Calculated properties

| crystal | system | theory | remark | core-level N 1s binding-energy shift (relative to N bonded to 2 H and C in gaseous aniline) [eV] |
|---|---|---|---|---|
| fluorinated (-111) surface of monoclinic HfO2 with 18.3 F atoms per nm² | N atom (bonded to 2 H and C, and to Hf of the surface; donating 2 H bonds to F) of intact adsorbed aniline, coverage 0.76 per nm² | PBEsol ΔSCF on r²SCAN+rVV10 geometries | not checked against measurements; the surface is metastable, as it has a lower form; a bond of the surface opens | 1.42 |